Computed values

| Formula | Space group | System | Theory | Result |
|---|---|---|---|---|
| Cu4SbAs | P4mm | - | AM05 | density of states within about 0.4 eV of the Fermi energy 0.313 states/eV per atom |
| Sc2InGaO6 | R3 | - | TPSS | ΔHf -2.66 eV/atom |
| PbSnSTe | R3m | - | PET-OMAD-S (machine-learned potential) | cell volume per atom 28.3 Å3/atom |
| chromium oxybromide | - | sheet | PBE+U | highest spin magnetic moment among all atomic sites 2.972 Bohr magnetons |